{"formula": "tetragonal Mn3Ta2Hf", "sg": "I4/mmm", "case": "I4/mmm order with 56% unlike pairs", "xc": "PBEsol", "mass per unit volume [g/cc]": 13.65, "mean NN distance [angstrom]": 2.636, "unit-cell parameter a [angstrom]": 4.324, "c-axis lattice parameter [angstrom]": 18.36}
{"formula": "tetragonal Fe4Ni3", "sg": "I4/mmm", "xc": "PBEsol", "mass per unit volume [g/cc]": 8.620, "mean NN distance [angstrom]": 2.413, "unit-cell parameter a [angstrom]": 2.853, "c-axis lattice parameter [angstrom]": 18.90, "mean distance d_avg of the 8 nearest atoms from the Ni site [angstrom]": 2.424}
{"formula": "triclinic C12H16Cl2AgN4O2", "sg": "P-1", "xc": "r2SCAN+D3(BJ)", "mass per unit volume [g/cc]": 1.919, "mean NN distance [angstrom]": 1.243, "unit-cell parameter a [angstrom]": 3.784, "cell length b [angstrom]": 7.928, "c-axis lattice parameter [angstrom]": 12.41, "mean distance d_avg of the 2 nearest atoms from the Ag site [angstrom]": 2.194}
{"formula": "CeFe2Mg3", "sg": "P6/mmm", "xc": "PBEsol", "remark": "doubtful", "mass per unit volume [g/cc]": 4.702, "mean NN distance [angstrom]": 2.787, "unit-cell parameter a [angstrom]": 5.395, "c-axis lattice parameter [angstrom]": 4.550, "mean distance d_avg of the 8 nearest atoms from the Mg site [angstrom]": 2.727}